Calculated properties

When Al2As3In5P4 [R3m, #160] (+0.8% biaxial strain in the (0001) plane) is calculated with r2SCAN (remark: without LO-TO splitting), the ω_max(Γ) is 434 cm^-1.
When Al3As3InSb [P3m1, #156] is calculated with PBEsol (remark: without LO-TO splitting), the ω_max(Γ) is 367 cm^-1.
When Fr2TlInBr6 [Fm-3m] is calculated with PBEsol+D3(BJ)-ATM+SOC (remark: without LO-TO splitting), the ω_max(Γ) is 178 cm^-1.
We ran PBEsol on intermetallic W3Ir5 [Amm2, #38] (remark: without LO-TO splitting) and found that its ω_max(Γ) is 205 cm^-1.